{"formula": "amorphous In-Ga-Zn oxide (In:Ga:Zn = 3:1:1)", "case": "Zn atom (bonded to 4 O; 2.23 Å from the defect) at an O vacancy holding one H (charge +1; as H on metal; the missing O was bonded to 3 In and 1 Zn; nearest metals In at 2.1 Å, In at 2.2 Å, Zn at 2.2 Å, In at 2.4 Å and Ga at 2.9 Å)", "xc": "HSE06 on r²SCAN geometries", "remark": "such values missed their lab check; a learned potential made the glass", "quadrupole coupling C_Q of ⁶⁷Zn [MHz]": -26.5}
{"formula": "amorphous oxide of In and Zn in the atomic ratio 2:1", "case": "Zn atom (bonded to 4 O; to 5 O without the defect; 2.50 Å from the defect) at an O vacancy (charge +2; the missing O was bonded to 2 In and 2 Zn; nearest metals Zn at 2.1 Å, In at 2.4 Å, Zn at 2.5 Å, In at 2.7 Å and In at 3.2 Å)", "xc": "LAK on r²SCAN geometries", "remark": "such values missed their lab check; a learned potential made the glass", "quadrupole coupling C_Q of ⁶⁷Zn [MHz]": -18.3}
{"formula": "a-In–Ga–Zn–O with cation ratio In:Ga:Zn = 1:3:6", "case": "Zn atom (bonded to 4 O; 3.76 Å from the defect) at an O vacancy (charge 0; the missing O was bonded to 1 Ga and 3 Zn; nearest metals Zn at 1.5 Å, Ga at 2.2 Å, Zn at 2.4 Å, Zn at 2.6 Å and Ga at 3.1 Å)", "xc": "HSE06 on r²SCAN geometries", "remark": "such values missed their lab check; a learned potential made the glass; it may ionize in a larger cell", "quadrupole coupling C_Q of ⁶⁷Zn [MHz]": 22.0}
{"formula": "amorphous oxide of In and Zn in the atomic ratio 1:1", "case": "Zn atom (bonded to 4 O; 3.51 Å from the defect) at an O vacancy with one H 2.2 Å away (charge -1; as H on metal; the missing O was bonded to 2 In and 1 Zn; the metals nearest to the vacant site are Zn at 1.7 Å, In at 1.7 Å, In at 1.9 Å, Zn at 3.1 Å and Zn at 3.5 Å)", "xc": "HSE06 on r²SCAN geometries", "remark": "such values missed their lab check; a learned potential made the glass; it may ionize in a larger cell; metals trap two of the electrons, and in HSE06 such forms are almost never as stable as charge +1", "quadrupole coupling C_Q of ⁶⁷Zn [MHz]": 21.1}
{"formula": "a-In–Ga–Zn–O with cation ratio In:Ga:Zn = 5:1:3", "case": "Zn atom (bonded to 5 O; 3.36 Å from the defect) at an O vacancy holding one H (charge +1; as H on metal; the missing O was bonded to 1 In, 1 Ga and 1 Zn; nearest metals Ga at 1.7 Å, Zn at 1.8 Å, In at 2.3 Å, Zn at 3.4 Å and In at 3.5 Å)", "xc": "LAK on r²SCAN geometries", "remark": "such values missed their lab check; a learned potential made the glass", "quadrupole coupling C_Q of ⁶⁷Zn [MHz]": 17.4}
{"formula": "a-In–Ga–Zn–O with cation ratio In:Ga:Zn = 1:1:2", "case": "Zn atom (bonded to 4 O at 1.93 to 1.99 Å), pristine, quenched model 7", "xc": "r2SCAN meta-GGA", "remark": "such values missed their lab check; a learned potential made the glass", "quadrupole coupling C_Q of ⁶⁷Zn [MHz]": 30.0, "field-gradient asymmetry η": 0.12}
{"formula": "amorphous In-Ga-Zn oxide (In:Ga:Zn = 1:2:1)", "case": "Zn atom (bonded to 5 O; 3.97 Å from the defect) at an O vacancy (charge 0; the missing O was bonded to 1 In and 2 Ga; nearest metals Ga at 1.6 Å, In at 1.9 Å, Ga at 2.4 Å, Zn at 2.8 Å and In at 3.6 Å)", "xc": "LAK on r²SCAN geometries", "remark": "such values missed their lab check; a learned potential made the glass", "quadrupole coupling C_Q of ⁶⁷Zn [MHz]": 12.3}
{"formula": "a-In–Ga–Zn–O with cation ratio In:Ga:Zn = 4:1:1", "case": "Zn atom (bonded to 4 O at 1.88 to 2.00 Å), pristine, quenched model 5", "xc": "HSE06 on r²SCAN geometries", "remark": "such values missed their lab check; a learned potential made the glass", "quadrupole coupling C_Q of ⁶⁷Zn [MHz]": -20.9}